Simulation summary

When a Fe substitutional on Pt (next to 12 Pt) in CuPt₇ (Fm3̄m, #225) (1 out of 28) is calculated with HSE06 (remark: doubtful), the net spin moment of the cell is 10.33 μB.